Simulation summary

ScRh6Ga5 intermetallic [#12], neutral missing Rh atom (next to 6 Ga, 6 Rh and 2 Sc), 36-atom host supercell, chemical potentials taken from the elemental phases by SevenNet-0 (machine-learned potential) => formation energy 1.26 eV
Ba8Sr6Ir intermetallic [#148], neutral C at an interstitial site, 30-atom host supercell, chemical potentials taken from the elemental phases by DFT-HSE06 (remark: doubtful: it includes the strain energy of another functional's geometry) => formation energy 1.41 eV
titanium tantalum niobium carbide TiTa2Nb3C3 [#146], neutral missing Ti atom, 36-atom host supercell, chemical potentials taken from the elemental phases by DFT-PBEsol => formation energy 5.37 eV
W2Si [I4/mcm], neutral Si vacancy, 24-atom cell, Si-rich by DFT-PBEsol => formation energy 2.31 eV
In4P2AsSb [#6], neutral missing P atom (site 4 of 4), 32-atom host supercell, chemical potentials taken from the elemental phases by DFT-r2SCAN => formation energy 2.46 eV
calcium nickel copper germanide Ca2Ni4CuGe3 [#115], neutral missing Ni atom (site 1 of 3), 30-atom host supercell, chemical potentials taken from the elemental phases by rMS-RPBEl (remark: doubtful: it includes the strain energy of another functional's geometry) => formation energy 0.90 eV
Ta2Fe3Co [R-3m], neutral Ta-on-Fe antisite, 24-atom cell, from the pure elements by DFT-HSE06 (remark: doubtful: it includes the strain energy of another functional's geometry) => formation energy 0.36 eV
nickel gold carbide Ni3AuC [#221], neutral Ni-on-C antisite defect, 35-atom host supercell, chemical potentials taken from the elemental phases by DFT-r2SCAN => formation energy 2.24 eV
strontium palladium manganese germanide SrPdMnGe2 [#119], neutral missing Pd atom, 25-atom host supercell, chemical potentials taken from the elemental phases by SevenNet-l3i5 (machine-learned potential) => formation energy 1.57 eV
Li3ClI2 [#44], neutral Ar at an interstitial site, 30-atom host supercell, chemical potentials taken from the elemental phases by PET-OMat-S (machine-learned potential) => formation energy 1.10 eV
Sc2AsTe [#194], neutral As self-interstitial, 32-atom host supercell, chemical potentials taken from the elemental phases by DFT-HSE06 (remark: doubtful: it includes the strain energy of another functional's geometry) => formation energy 3.67 eV
barium gold tin antimonide BaAu2SnSb [#119], neutral missing Sb atom, 25-atom host supercell, chemical potentials taken from the elemental phases by PET-OMat-S (machine-learned potential) => formation energy 0.76 eV
hafnium tantalum selenide Hf2TaSe6, neutral Hf-on-Ta antisite defect in a sheet, 36-atom host supercell, chemical potentials taken from the elemental phases by DFT-HSE06 (remark: doubtful: it includes the strain energy of another functional's geometry) => formation energy -2.12 eV
MgAgZn2 intermetallic [#119], neutral missing Zn atom (site 1 of 2), 32-atom host supercell, chemical potentials taken from the elemental phases by DFT-HSE06 (remark: doubtful: it includes the strain energy of another functional's geometry) => formation energy 0.76 eV
Hf3ZrRu4 [Pmmm], neutral Hf vacancy (site 2 of 2), 32-atom cell, from the pure elements by TM (remark: doubtful: it includes the strain energy of another functional's geometry) => formation energy 4.74 eV
Rh2Cd5 [Pbam], neutral Cd vacancy (site 3 of 3), 28-atom cell, Rh-rich by PET-OMat-S (machine-learned potential) => formation energy 0.92 eV
zirconium titanium tin selenide ZrTi2SnSe8 [#12], neutral Sn-on-Ti antisite defect, 36-atom host supercell, chemical potentials taken from the elemental phases by DFT (LDA) => formation energy 2.78 eV
yttrium indium aluminum nitride YInAl2N4 [#82], neutral missing N atom, 40-atom host supercell, chemical potentials taken from the elemental phases by r2SCAN+rVV10 (remark: doubtful: it includes the strain energy of another functional's geometry) => formation energy 3.78 eV
Li2FeAlO4 [Pmn21], neutral Li vacancy, 32-atom cell, from the pure elements by DFT-PBEsol => formation energy 4.29 eV
Zn13Al2 [R-3m], neutral Al interstitial, 30-atom cell, Al-rich by DFT-HSE06 (remark: doubtful: it includes the strain energy of another functional's geometry) => formation energy 0.72 eV
ZrTiCSe [#187], neutral N at an interstitial site, 32-atom host supercell, chemical potentials taken from the elemental phases by BLYP (remark: doubtful: it includes the strain energy of another functional's geometry) => formation energy 2.12 eV
Hf4NbCN4 [#8], neutral Nb-on-Hf antisite defect (site 4 of 4), 30-atom host supercell, chemical potentials taken from the elemental phases by MS-PBEl (remark: doubtful: it includes the strain energy of another functional's geometry) => formation energy 1.19 eV
lithium bismuth niobium oxide LiBi4Nb3O14 [#15], neutral missing Bi atom (7-fold site), 44-atom host supercell, chemical potentials taken from the elemental phases by DFT-PBEsol (remark: doubtful: the cell isn't fully relaxed) => formation energy 5.63 eV
CoGeTe [#61], neutral missing Te atom, 24-atom host supercell, chemical potentials taken from the elemental phases by DFT-r2SCAN => formation energy 2.88 eV